Simulation summary

HfSi₂O₆ (space group C2/c) was studied in r2SCAN, where its heat of formation equals -3.26 eV atom⁻¹. Within r2SCAN, the lanthanum magnesium silver silicide La₈Mg₃AgSi₈ (space group P4/m) is found to have a heat of formation of -0.69 eV atom⁻¹.